Task: estimate the HISS result for one N atom replacing one O atom in a-InGaZnO₄ at a reduced density of 5.53 g/cm³ (4-fold O site, pre-defect In–O distances 2.13/2.16/2.22/2.34 Å) (remark: a learned potential made the glass; not checked against measurements, and a related check on crystals missed; one site in one model).
Answer: (+1/-1) thermodynamic transition level below the conduction band edge 1.37 eV and (+1/-1) thermodynamic transition level above the valence band edge 1.92 eV